First-principles data

| Formula | Symmetry | Functional | Remark | E_form [eV atom⁻¹] |
|---|---|---|---|---|
| Sr2CaRuO6 | I4/m, #87 | SevenNet-l3i5 (machine-learned potential) | - | -2.16 |
| LaIr | P6_3/mmc, #194 | r2SCAN | - | -0.84 |
| Cu2GeO2 | C2/c | PBEsol | - | -0.70 |
| SrAg2Ga | R-3m, #166 | PET-OMAD-S (machine-learned potential) | - | -0.25 |
| W2MoS5Te | Cm, #8 | r2SCAN+D3(BJ) | - | -0.86 |
| InSn2Te3 | P-3m1, #164 | HSE06 | doubtful: it includes the strain energy of another functional's geometry | -0.28 |
| Cs2ScInI4Br2 | P-1, #2 | PBEsol | - | -1.51 |
| In3P2Sb | Imm2 | PBEsol | - | -0.14 |